compound, space group, case, functional, remark, result, observed
CoPd7Si2, I4/mmm, -, r2SCAN, -, magnetic moment per atom 0.3 μB per atom, -
FeS6F2, P-1, spins alternating (010) planes, MS0, doubtful: it includes the strain energy of another functional's geometry, energy relative to the ferromagnetically initialized state 2.00 meV per Fe atom, -
GaScO3, R3m, -, r2SCAN, -, directionally averaged hole effective mass (harmonic mean) 0.744 m₀, -
Ti6C5S, C2/m, at 9 GPa, GFN1-xTB (tight binding), -, mean atomic volume 10 Å³ per atom, -
C4H4TlI3N2, P-1, -, rVV10, -, mean atomic volume 20 Å³ per atom, -
RuIrNi3Al5, P-1, P-1 order with 33% unlike pairs, r2SCAN, -, mean atomic volume 13 Å³ per atom, -
K2CdGe, Cmcm, -, SevenNet-0 (machine-learned potential), -, lowest zone-centre optic mode frequency (negative when imaginary) 48.82 cm⁻¹, -
TaAlF5, Immm, -, mBEEF, "doubtful: a missing or small moment may come from starting with too little spin, or none", density of states N(E) averaged over approximately E_F ± 0.2 eV 1.020 states/eV per atom, -
titanite-type CaSi2O5, C2/c, -, M06, -, computed smallest direct gap 8.051 eV, -
Cd2Gd, Fd-3m, -, rSCAN, -, magnetic moment per atom 2.6 μB per atom, -
V2C, P-3m1, -, r2SCAN, -, c33 485.6 GPa; c44 78.30 GPa; ν (Hill average) 0.287; longitudinal wave velocity of the polycrystalline aggregate 8.220 km/s; v_t (polycrystal) 4.496 km/s; Θ_D (elastic) 676.1 K, "V2C (phase not stated): Debye temperature = 490 K (calorimetric, low-temperature specific heat)"
LaN2, Fm-3m, -, PET-OMat-S (machine-learned potential), doubtful: the cell is unstable against strain in DFT, Voigt–Reuss–Hill shear modulus 48.14 GPa; E_Hill 122.9 GPa; c11 173.0 GPa; c12 51.17 GPa; c44 41.10 GPa; ν (Hill average) 0.277, -
Ga4AlAs2Sb3, Imm2, +2% biaxial strain in the (100) plane, CAM-B3LYP, -, computed smallest direct gap 3.175 eV, -
Ta8Li, I4/mmm, -, PET-OMAD-S (machine-learned potential), -, lowest zone-centre optic mode frequency (negative when imaginary) 64.70 cm⁻¹, -
K3Rb3H4F2, C2, -, r2SCAN+D3(BJ)-ATM+SOC, -, formation energy -1.2 eV per atom, -
TaNb2Co8Al, R3m, +1% uniaxial strain along [0001], MACE-MPA-0 (machine-learned potential), -, mean atomic volume 13 Å³ per atom, -
Ag2HgGeS2Te2, Aem2, -, mBJ, -, lowest photon energy hν with α ≥ 10 μm⁻¹ 1.816 eV; R(589 nm) 30.81 %; optical constant n at 589 nm 3.091; extinction coefficient at 589 nm 1.064; optical constant n at 193 nm 1.891; extinction coefficient at 193 nm 1.908, -
Sr4Zr4O11, Amm2, -, WC, doubtful: it includes the strain energy of another functional's geometry, formation energy -3.3 eV per atom, -
CuCo2Al3, I4/mmm, +4.5% shear strain between [100] and [001], PET-OMAD-S (machine-learned potential), -, E_strained − E_unstrained 9.432 meV/atom; τ_shear 5.727 GPa, -
TlPb2F5, I4/mmm, -, r2SCAN+rVV10, -, conduction-band effective mass 0.49 m₀, -
BaPdO3, P63/mmc, -, HSE06, -, conduction-band effective mass 0.96 m₀, -
TiMo15, Pm-3m, -, PET-OMAD-S (machine-learned potential), -, longitudinal wave velocity of the polycrystalline aggregate 6.029 km/s; v_t (polycrystal) 2.972 km/s; Θ_D (elastic) 400.1 K, -
MgPb4SSe4, I4/m, at 6 GPa, AM05, -, computed band gap 0.6 eV, -
Ti4Al3, P6/mmm, +2% uniaxial strain along [11-20], HSE06, -, density of states N(E) averaged over approximately E_F ± 0.2 eV 0.403 states/eV per atom; E_strained − E_unstrained 4.983 meV/atom; uniaxial tensile stress (negative in compression) 4.836 GPa, -
TiNbSe2Te2, C2/m, -, vdW-DF2, -, formation energy -0.7 eV per atom, -
Co4PdFe, Pmm2, -, LDA, -, ν (Hill average) 0.314; longitudinal wave velocity of the polycrystalline aggregate 6.192 km/s; v_t (polycrystal) 3.227 km/s; Θ_D (elastic) 483.6 K, -
Cd5Hg2STe6, Cm, -, AM05, doubtful: the gap is so narrow that the bands may be crossed or inverted, computed smallest direct gap 0.138 eV, -
MgLaPt2Al2, P-3m1, -, PET-MAD-S 1.6 (machine-learned potential), without LO-TO splitting, top zone-centre optical mode 328 cm⁻¹, -
Cu2SiTe3, Cm, -, SevenNet-0 (machine-learned potential), -, formation energy -0.1 eV per atom, -
Y4RuNi3, I4/mmm, -0.75% biaxial strain in the (001) plane, HSE06, -, density of states N(E) averaged over approximately E_F ± 0.4 eV 0.475 states/eV per atom, -
Mg2SnSiN4, I-4, "+2% uniaxial strain along [001], other dimensions held", r2SCAN, -, computed band gap 2.5 eV, -
LiCd2GaS4, I-4, +4.5% biaxial strain in the (001) plane, rev-vdW-DF2, -, computed smallest direct gap 1.502 eV, -